Calculated properties

BaCaHf2O6 (P4/mmm) by WC => calculated band gap 3.68 eV
K₃NaS₂O₈ (P3̄m1, no. 164), (101̄0) biaxial strain, ε∥ = +2.4%, ε⊥ = 0 by DFT-LDA => calculated band gap 5.03 eV
SrCa₂F₆ (I4/mmm, no. 139), +1% (001) biaxial strain by PBE0 => calculated band gap 9.58 eV
AgCuAu₂Sn₂ (Immm, no. 71), +2% (010) biaxial strain by revTPSS => calculated band gap 0.00 eV
3R-CuInO₂, +2% (0001) biaxial strain by DFT-LDA => calculated band gap 0.23 eV
PbCd₂I₆ (R3m, no. 160) by DFT-LDA => calculated band gap 1.71 eV
Sn₂Si₃Ge₅ (Cm, no. 8), +1.2% (100) biaxial strain by DFT (PBEsol) (remark: doubtful: the gap is so narrow that the bands may be crossed or inverted) => calculated band gap 0.06 eV
TiAsCl (P3m1, no. 156) by PBEsol0 => calculated band gap 1.83 eV
InGa₅S₆ (Cm, no. 8) by HSE06@PBE => calculated band gap 2.37 eV
Ga2Al2P3As (Amm2) by DFT (PBE) => calculated band gap 1.35 eV
In₃Ag₅O₄ (Cm, no. 8), P = 10 GPa by PBEsol0 => calculated band gap 0.00 eV
BiSb (R3m, no. 160) by PBE0 => calculated band gap 0.65 eV
NaNbO3 (R3m) by GW (G₀W₀@PBE) => calculated band gap 3.86 eV; vs observed: NaNbO3 (Pbcm): band gap = 3.48 eV
AuInS₂ (P3m1, no. 156) by AM05 => calculated band gap 0.00 eV
Sn₆GeSi₃ (Cm, no. 8) by revPBE => calculated band gap 0.00 eV
BaCdSb₂ (I4/mmm, no. 139), -4.5% (001) biaxial strain by HSEsol => calculated band gap 0.00 eV
Al₂AsSb (Pmn2₁, no. 31), -4.5% [010] uniaxial strain by DFT (PBEsol) => calculated band gap 0.75 eV
Ba₃WS₆ (Fm3̄m, no. 225) by HSE06 hybrid DFT => calculated band gap 0.66 eV
LuYOsMg (F4̄3m, no. 216), +0.8% [110] uniaxial strain by DFT (PBEsol) => calculated band gap 0.00 eV
SnGeS₄ (P3̄m1, no. 164) by HSEsol => calculated band gap 1.33 eV
Li₆S₂HI (C2, no. 5), +1.5% (001) biaxial strain by HSE06@PBE => calculated band gap 4.05 eV
TaIrO4 (P21/c), at 20 GPa by HSE06@PBE => calculated band gap 1.66 eV
GaZnInO₄ (R3m, no. 160) by r2SCAN meta-GGA => calculated band gap 1.75 eV; vs observed: GaZnInO4 (R-3m): band gap = 3.5 eV (single crystal)
InAlP2 (P-4m2), +1% uniaxial strain along [001] by GW (G₀W₀@PBEsol) => calculated band gap 2.13 eV; vs observed: Al0.5In0.5P (alloy, F-43m): smallest direct gap = 2.61 eV (film, 6e+17 carriers per cm³, p-type cladding layer in laser structure, photoreflectance)
HfZrS3Se (P3m1), +2.4% biaxial strain in the (0001) plane by GLLB-SC => calculated band gap 1.64 eV
Rb₂PNO₆ (Pm, no. 6) by AM05 => calculated band gap 3.00 eV
IrAg₃ (Cmmm, no. 65), P = 4 GPa by LAK => calculated band gap 0.00 eV
SnBiSbS₄, freestanding sheet by GLLB-SC => calculated band gap 1.21 eV
WS₂ (P6₃/mmc, no. 194), P = 3 GPa by DFT (PBEsol) => calculated band gap 0.64 eV; vs observed: WS2 (P63/mmc) at ambient pressure: band gap = 1.4 eV (indirect, bulk)
NaSbO₃ (Cmcm, no. 63) by DFT-LDA => calculated band gap 1.11 eV; vs observed: NaSbO3 (ilmenite, R-3): band gap = 3.6 eV
Hf₂ZrTiO₈ (P4̄2m, no. 111) by HSE06 hybrid DFT => calculated band gap 5.14 eV
MoTaN₂ (P6̄m2, no. 187) by DFT (PBE) => calculated band gap 0.00 eV